otherwise H-covered 4H-SiC(0001) with bilayer steps, reaction SiCl4(g) → SiCl3* + Cl* (dissociative adsorption; SiCl3 goes to the Si atom and Cl to the C atom) at an atom of a step's edge and a top atom bonded to it (bare C and bare Si), 2.62 nm² cell; rev-vdW-DF2//r²SCAN+rVV10 (remark: not checked against measurements); adsorption energy before reaction (negative if bound): -0.49 eV; reaction energy (from the separated reactants to the product): -0.93 eV
anatase TiO2(101) after fluorination to 10.3 F nm⁻², ligand transfer F* + Si(CH3)4 → CH3* + SiF(CH3)3, which hands CH3 to a top Ti atom (originally bonded to 4 O and 2 F), surface unit cell of 1.16 nm²; rev-vdW-DF2//r²SCAN+rVV10 (remark: not checked against measurements); adsorption energy before reaction (negative if bound): -0.29 eV; reaction energy (from the separated reactants to the separated products): 0.37 eV; reaction energy (from the separated reactants to the adsorbed products, before desorption): 0.07 eV; desorption energy of the gaseous product: 0.30 eV
α-quartz SiO2(0001) with a geminal silanol density of 9.7 × 10^14 OH/cm², etch step (*O)2SiF2 + HCl(g) → (*O)SiClF2 + *OH (HCl breaking the Si-O back bond), surface unit cell of 1.44 nm²; r²SCAN+rVV10 (remark: not checked against measurements); adsorption energy before reaction (negative if bound): -0.54 eV; reaction energy (from the separated reactants to the product): 0.66 eV; reaction energy (from the separated reactants to the product, at the best site found): 0.14 eV
H-covered In0.25Ga0.75N(0001) surface with (2×2) periodicity and N adatoms, reaction Mg(C5H5)2(g) + H* → MgC5H5* + C5H6(g) (exchange with a surface group; the molecule's C atom bonds to the surface group's H atom, and the rest of the molecule stays on the surface) at a surface N adatom, surface cell area 1.11 nm²; HSE06-D3(BJ)//r²SCAN+rVV10 (remark: not checked against measurements; one random arrangement of the alloy); adsorption energy before reaction (negative if bound): -1.81 eV; reaction energy (from the separated reactants to the separated products): 0.58 eV; reaction energy (from the separated reactants to the adsorbed products, before desorption): -0.26 eV; desorption energy of the gaseous product: 0.84 eV
Si(100)-(2×1), with one OH and one H on each dimer, and every OH on the same side of the row, etch step (*Si)2(*SiH)Si(OH) + HF(g) → (*Si)(*SiH)SiF(OH) + *SiH (HF breaking the Si-Si back bond), 1.18 nm² cell; ωB97M-V//r²SCAN+rVV10 (remark: not checked against measurements); adsorption energy before reaction (negative if bound): -0.67 eV; reaction energy (from the separated reactants to the product): -0.93 eV; reaction energy (from the separated reactants to the product, at the best site found): -1.01 eV
fluorinated wurtzite ZnO(10-10), with 11.9 F per nm², etch step *ZnF2 + HF(g) → *ZnF2-F + H (on 1 O) (HF splitting its H-F bond), 1.34 nm² cell; rev-vdW-DF2//r²SCAN+rVV10 (remark: not checked against measurements; the surface is metastable, as it has a lower form); adsorption energy before reaction (negative if bound): -0.41 eV; reaction energy (from the separated reactants to the product): -0.74 eV
otherwise H-saturated Si(001)(2×1), reaction B2H6(g) → BH3* + BH3(g) (dissociative adsorption; one BH3 stays on the Si atom) at the two atoms of one dimer (bare Si and bare P), surface cell area 2.36 nm²; HSE06-D3(BJ)//r²SCAN+rVV10 (remark: not checked against measurements); adsorption energy before reaction (negative if bound): -0.30 eV; reaction energy (from the separated reactants to the separated products): 1.19 eV; reaction energy (from the separated reactants to the separated products, at the best site found): 0.74 eV
clean GaAs(001)-β2(2×4), reaction H2S(g) → SH* + H* (dissociative adsorption; SH goes to the Ga atom and H to the As atom) at a threefold atom at the trench's edge and the dimer atom that it bears (bare Ga and bare As), 2.55 nm² cell; RPBE//r²SCAN+rVV10 (remark: not checked against measurements); adsorption energy before reaction (negative if bound): -0.20 eV; reaction energy (from the separated reactants to the product): -0.44 eV